First-principles data

NaAg2Mg2Ga3S8 (102) in P-4 / DFT (r2SCAN) / surface energy 0.54 J/m2
Ni26Pt5AuGe31B in Pm / DFT (r2SCAN) / magnetic moment 0.00 μB/atom